Computed values

compound & symmetry & system & theory & electron affinity χ [eV] \\
\hline
(010) Sr$_{2}$Ni(SeO$_{3}$)$_{3}$ surface & P$\bar{1}$ & top layer O, then SrSe, from the bulk band edges & r2SCAN+U & 1.76 \\
(110) Cu$_{2}$MgGeTe$_{4}$ surface & I$\bar{4}$2m & top layer Te, then 2 Cu, from the bulk band edges & r2SCAN+rVV10 & 5.00 \\